* N2 P1 S1 Ti4 (space group P-6m2): optB88-vdW energy of formation -1.68 eV/atom
* Mo6 Ti1 W4 Zr1 (space group C2/m): optB88-vdW (remark: doubtful: it includes the strain energy of another functional's geometry) energy of formation -0.06 eV/atom
* Cr1 Pt4 V1 (space group Pmmm): SevenNet-l3i5 (machine-learned potential) energy of formation -0.41 eV/atom
* As2 Ge1 Sb2 Si1 Zn2 (space group C2): SCAN (remark: doubtful: it includes the strain energy of another functional's geometry) energy of formation -0.06 eV/atom
* C1 Hf3 Mo1 N3 (space group Amm2): PBEsol energy of formation -1.34 eV/atom
* Al6 Nb1 Ta1 (space group C2/m): PET-OMAD-S (machine-learned potential) energy of formation -0.36 eV/atom
* Au1 Cu1 Ge1 Se4 Zn1 (space group I-4): r2SCAN energy of formation -0.33 eV/atom
* Ba1 Cd2 O5 Sr2 (space group C2/m): LDA energy of formation -2.50 eV/atom